## Re7Ir (space group No. 164)
DFT-r2SCAN results
density: 21.28 g/cm³
energy above competing phases: 5 meV/atom
cohesive energy: 7.60 eV/atom
states at Fermi level: 0.72 per eV per atom

## Re2Os7Pt (space group P-6m2)
DFT-r2SCAN results
volume: 14 Å³/atom

## C8H8BNF2 (space group P21)
G0W0 from r2SCAN, before the exciton results
computed band gap by G0W0, before the exciton: 3.48 eV

## Cs2NaP3O9 (space group R3)
DFT-r2SCAN results
density: 3.34 g/cm³
energy above competing phases: 25 meV/atom
cohesive energy: 4.96 eV/atom

## ZnIn3AsSe4 (space group P1)
r2SCAN, of the electrons alone, at long wavelengths results
birefringence: 0.031
refractive index: 2.753

## K2BaBeI6 (space group No. 36)
DFT-r2SCAN results
shear modulus: 4 GPa
Young's modulus: 11 GPa

## YTiTaO6 (yttrium titanium tantalate) (space group No. 33)
DFT-r2SCAN results
volume: 12 Å³/atom

## ThIr3B2 (space group No. 191)
DFT-r2SCAN results
remark: the magnetic order is undecided
net moment: 0.0 μB/atom

## ordered Sn0.5Si0.5 (space group No. 186), start: r²SCAN
GW (G0W0 from r2SCAN) results
computed band gap: 0.8 eV

## anti-K2NiF4-type K4OBr2
r2SCAN+rVV10 results
bulk modulus: 20 GPa

## CdIn2SnP4 (space group No. 121)
DFT-r2SCAN results
bulk modulus: 67 GPa

## (111)-oriented TlNbI3Br2Cl surface (space group No. 1)
r2SCAN+rVV10 results
surface energy: 0.1 J/m2